{"compound": "K2Mg2Si2O7", "space_group": "P-31m", "system": "at 1.5 GPa", "method": "SCAN", "theoretical band gap [eV]": 6.18}